Calculated properties

| Crystal | Symmetry | Method | ΔE$_f$ [eV atom⁻¹] |
|---|---|---|---|
| Zr$_3$Cu$_4$Ge$_4$ | Immm, orthorhombic | r²SCAN | -0.52 |
| half-Heusler ScNiBi | - | r²SCAN+rVV10 | -0.71 |